First-principles data

We ran r2SCAN meta-GGA on stannite-type CuZn2GaSe4 and found that its theoretical density is 5.406 g/cm³, its mean nearest-neighbour distance is 2.426 Å, its cell parameter a is 5.640 Å, its c is 11.20 Å and its ⟨d⟩ from the Zn site to its 4 NNs is 2.452 Å.